With r²SCAN, we obtain for ZrCoGe [Pnma, #62] a best other order less best altermagnet of 6.4 meV per magnetic atom.

With r²SCAN, we obtain for V2PtGe [P4/mmm, #123] a best other order less best altermagnet of 4.1 meV per magnetic atom.

With r²SCAN, we obtain for TiV2Al [P4/mmm, #123] a best other order less best altermagnet of 40 meV per magnetic atom.

With r²SCAN, we obtain for Nb2Co2Ga [P4/mbm, #127] a best other order less best altermagnet of 2.9 meV per magnetic atom.

With r²SCAN, we obtain for La2FeC2 [Pnma] a best other order less best altermagnet of 1.0 meV per magnetic atom.

With r²SCAN, we obtain for Mo2CrSi [Ama2, #40] a best other order less best altermagnet of 14 meV per magnetic atom.

Calculations on Zr11Co4Al9 [Cmmm, #65] with r²SCAN yield a best other order less best altermagnet of 1.7 meV per magnetic atom.

Calculations on V2NiAu [P4/mmm, #123] with r²SCAN yield a best other order less best altermagnet of 18 meV per magnetic atom.

Calculations on Ti2Co2Ag [P4/mbm, #127] with r²SCAN yield a best other order less best altermagnet of 2.4 meV per magnetic atom.

Calculations on orthorhombic silver(II) fluoride with r²SCAN yield a best other order less best altermagnet of 1.0 meV per magnetic atom.